Calculated properties

[MACE-MPA-0 (machine-learned potential)] TiSiC2 (space group P3m1), -0.8% uniaxial strain along [1-100]: E_strain = 0.529 meV/atom, uniaxial stress σ (positive in tension) = -1.756 GPa
[PBEsol] A-type Y2O3, (11-20)-plane biaxial strain: +1%: E_strain = 1.509 meV/atom, mean in-plane stress σ∥ (positive = tensile) = 1.972 GPa
[r2SCAN] In2GaAlN4 (space group P21), +4.5% shear strain between [100] and [010]: E_strain = 5.999 meV/atom, tangential stress = 3.273 GPa
[PET-MAD-S 1.6 (machine-learned potential)] CsTe2O6 (space group R-3m), (11-20) biaxial strain, ε∥ = +2%, ε⊥ = 0 (remark: doubtful): E_strain = 10.98 meV/atom, mean in-plane stress σ∥ (positive = tensile) = 5.259 GPa
[PBE] InGaZnO4 (space group R3m), (0001)-plane biaxial strain: +1.6%: E_strain = 4.335 meV/atom, mean in-plane stress σ∥ (positive = tensile) = 3.619 GPa
[PBE] SnSi2 (space group P3m1), (0001) biaxial strain, ε∥ = -3.6%, ε⊥ = 0 (remark: doubtful): E_strain = 33.76 meV/atom
[GFN1-xTB (tight binding)] In2PAs (space group P-4m2), +1% biaxial strain in the (001) plane: E_strain = 0.995 meV/atom, mean in-plane stress σ∥ (positive = tensile) = 0.586 GPa
[PBEsol] SnGe6Si (space group Cm), +3% biaxial strain in the (001) plane, other dimensions held (remark: doubtful): E_strain = 19.42 meV/atom
[r2SCAN] In3Al2As5 (space group Cm), (001) biaxial strain, ε∥ = +1.5%, ε⊥ = 0: E_strain = 5.231 meV/atom, mean in-plane stress σ∥ (positive = tensile) = 2.114 GPa
[PBE] In2SbBi (space group P21/m), (001)-plane biaxial strain: +1.6% (remark: doubtful): E_strain = 2.070 meV/atom
[MACE-MPA-0 (machine-learned potential)] Ga4Al2P5Sb (space group Cm), (010)-plane biaxial strain: -1.6%: E_strain = 5.482 meV/atom, mean in-plane stress σ∥ (positive = tensile) = -2.494 GPa
[r2SCAN] CdHgSeTe (space group P3m1), (0001)-plane biaxial strain: -2%: E_strain = 6.106 meV/atom, mean in-plane stress σ∥ (positive = tensile) = -1.535 GPa
[MACE-MPA-0 (machine-learned potential)] BaFeCoAs2 (space group I-4m2), -2.4% biaxial strain in the (100) plane: E_strain = 10.48 meV/atom, mean in-plane stress σ∥ (positive = tensile) = -3.586 GPa
[MACE-MPA-0 (machine-learned potential)] Li2PdH4 (space group I4/mmm), (001)-plane biaxial strain: -1.5%: E_strain = 1.181 meV/atom, mean in-plane stress σ∥ (positive = tensile) = -1.311 GPa
[Stillinger-Weber (force field)] Cd2ZnS3 (space group I-4m2), (001)-plane biaxial strain: -3%: E_strain = 16.91 meV/atom, mean in-plane stress σ∥ (positive = tensile) = -3.974 GPa
[PET-OMat-S+D3(BJ) (machine-learned potential)] WSSe (space group P-3m1), -1.2% biaxial strain in the (0001) plane: E_strain = 4.307 meV/atom, mean in-plane stress σ∥ (positive = tensile) = -3.106 GPa
[LDA] SeS2 (space group C2), (010)-plane biaxial strain: -2%: E_strain = 4.776 meV/atom, mean in-plane stress σ∥ (positive = tensile) = -1.685 GPa
[MEAM (force field)] FeCo4 (space group C2/m), +3% uniaxial deformation along [100]: E_strain = 8.327 meV/atom, uniaxial stress σ (positive in tension) = 7.433 GPa
[PET-OMat-S (machine-learned potential)] wurtzite BeTe, (0001)-plane biaxial strain: -0.75%: E_strain = 1.084 meV/atom, mean in-plane stress σ∥ (positive = tensile) = -1.063 GPa
[PBEsol] Al2NP (space group P3m1), (0001) biaxial strain, ε∥ = +2.4%, ε⊥ = 0: E_strain = 13.48 meV/atom, mean in-plane stress σ∥ (positive = tensile) = 5.809 GPa
[PET-OMat-S (machine-learned potential)] eta2-AlCu, (001)-plane biaxial strain: -2.4%: E_strain = 11.04 meV/atom, mean in-plane stress σ∥ (positive = tensile) = -5.392 GPa
[PBE+D3(BJ)] RbPb2I5 (space group I4/mcm), (110)-plane biaxial strain: +0.75%: E_strain = 0.485 meV/atom, mean in-plane stress σ∥ (positive = tensile) = 0.264 GPa
[PBE] Mg2AsI (space group P3m1), (10-10)-plane biaxial strain: -1.5%: E_strain = 3.481 meV/atom, mean in-plane stress σ∥ (positive = tensile) = -1.382 GPa
[PET-OMAD-S (machine-learned potential)] GaAl3 (space group C2/m), (001) biaxial strain, ε∥ = +3%, ε⊥ = 0: E_strain = 13.45 meV/atom, mean in-plane stress σ∥ (positive = tensile) = 4.035 GPa